DFT results

compound, case, functional, remark, result
"a stack of MoSe2, WSe2 and WSe2 (bottom to top) in AbA CaC BcB stacking", "sites lettered from the bottom, anions in capitals, strained to a common lattice", LDA, not checked against measurements, spacing between the facing atomic planes of layers 1 and 2 (from the bottom) 3.056 Å; spacing between the facing atomic planes of layers 2 and 3 (from the bottom) 3.083 Å
4-layer MoSe2 with AbA BcB CaC AbA stacking, "stacking written from the bottom layer up, anion sites capitalized", optB86b-vdW, not checked against measurements, spacing between the facing atomic planes of layers 1 and 2 (from the bottom) 3.167 Å; spacing between the facing atomic planes of layers 2 and 3 (from the bottom) 3.167 Å; spacing between the facing atomic planes of layers 3 and 4 (from the bottom) 3.167 Å
a 5-layer stack of WSe2 in AbA BcB AbA BcB AbA stacking, "sites lettered from the bottom, anions in capitals", r²SCAN+rVV10, -, spacing between the facing atomic planes of layers 1 and 2 (from the bottom) 3.275 Å; spacing between the facing atomic planes of layers 2 and 3 (from the bottom) 3.269 Å; spacing between the facing atomic planes of layers 3 and 4 (from the bottom) 3.269 Å; spacing between the facing atomic planes of layers 4 and 5 (from the bottom) 3.275 Å
a 5-layer stack of MoS2 in AbA BaB AcA CbC BcB stacking, "sites lettered from the bottom, anions in capitals", LDA, not checked against measurements, spacing between the facing atomic planes of layers 1 and 2 (from the bottom) 2.927 Å; spacing between the facing atomic planes of layers 2 and 3 (from the bottom) 2.896 Å; spacing between the facing atomic planes of layers 3 and 4 (from the bottom) 2.895 Å; spacing between the facing atomic planes of layers 4 and 5 (from the bottom) 2.925 Å
8-layer stack of H-MoTe2 in AbA BcB CaC AbA BcB CaC AbA BcB stacking, "stacking written from the bottom layer up, anion sites capitalized", r²SCAN+rVV10, -, spacing between the facing atomic planes of layers 1 and 2 (from the bottom) 3.572 Å; spacing between the facing atomic planes of layers 2 and 3 (from the bottom) 3.563 Å; spacing between the facing atomic planes of layers 3 and 4 (from the bottom) 3.560 Å; spacing between the facing atomic planes of layers 4 and 5 (from the bottom) 3.560 Å; spacing between the facing atomic planes of layers 5 and 6 (from the bottom) 3.561 Å; spacing between the facing atomic planes of layers 6 and 7 (from the bottom) 3.565 Å
4-layer stack of BN in Ab Ca Ab Bc stacking, "stacking written from the bottom layer up, anion sites capitalized", optB86b-vdW, not checked against measurements, spacing between the facing atomic planes of layers 1 and 2 (from the bottom) 3.256 Å; spacing between the facing atomic planes of layers 2 and 3 (from the bottom) 3.248 Å; spacing between the facing atomic planes of layers 3 and 4 (from the bottom) 3.258 Å
5-layer stack of GaS in AbbA CaaC AbbA CaaC AbbA stacking, "stacking written from the bottom layer up, anion sites capitalized", optB86b-vdW, not checked against measurements, spacing between the facing atomic planes of layers 1 and 2 (from the bottom) 3.128 Å; spacing between the facing atomic planes of layers 2 and 3 (from the bottom) 3.128 Å; spacing between the facing atomic planes of layers 3 and 4 (from the bottom) 3.128 Å; spacing between the facing atomic planes of layers 4 and 5 (from the bottom) 3.128 Å
5-layer stack of WS2 in AbA BcB CaC AcA CbC stacking, "stacking written from the bottom layer up, anion sites capitalized", optB86b-vdW, not checked against measurements, spacing between the facing atomic planes of layers 1 and 2 (from the bottom) 3.067 Å; spacing between the facing atomic planes of layers 2 and 3 (from the bottom) 3.066 Å; spacing between the facing atomic planes of layers 3 and 4 (from the bottom) 3.074 Å; spacing between the facing atomic planes of layers 4 and 5 (from the bottom) 3.068 Å
"stack of α-In2Se3-type In2S3 (fourfold side up), α-In2Se3-type In2S3 (fourfold side down) and α-In2Se3-type In2S3 (fourfold side up) (bottom to top) in AcBbA BcCaB CbAaC stacking", "stacking written from the bottom layer up, anion sites capitalized", optB86b-vdW, not checked against measurements, spacing between the facing atomic planes of layers 1 and 2 (from the bottom) 2.958 Å; spacing between the facing atomic planes of layers 2 and 3 (from the bottom) 2.897 Å
6-layer stack of InSe in AbbA BccB AbbA BccB AbbA BccB stacking, "stacking written from the bottom layer up, anion sites capitalized", r²SCAN+rVV10, -, spacing between the facing atomic planes of layers 1 and 2 (from the bottom) 3.122 Å; spacing between the facing atomic planes of layers 2 and 3 (from the bottom) 3.116 Å; spacing between the facing atomic planes of layers 3 and 4 (from the bottom) 3.113 Å; spacing between the facing atomic planes of layers 4 and 5 (from the bottom) 3.115 Å; spacing between the facing atomic planes of layers 5 and 6 (from the bottom) 3.122 Å
single-layer MoS2 encapsulated by one WS2 layer on each side in an AbA CaC AbA sequence, "stacking sequence read from the bottom up, capital letters denote anions, lattice-matched by strain", LDA, not checked against measurements, spacing between the facing atomic planes of layers 1 and 2 (from the bottom) 2.923 Å; spacing between the facing atomic planes of layers 2 and 3 (from the bottom) 2.923 Å
a 4-layer stack of WSi2N4 in AbBcBbA BcCaCcB CaAbAaC AbBcBbA stacking, "sites lettered from the bottom, anions in capitals", optB86b-vdW, not checked against measurements, spacing between the facing atomic planes of layers 1 and 2 (from the bottom) 2.988 Å; spacing between the facing atomic planes of layers 2 and 3 (from the bottom) 2.989 Å; spacing between the facing atomic planes of layers 3 and 4 (from the bottom) 2.988 Å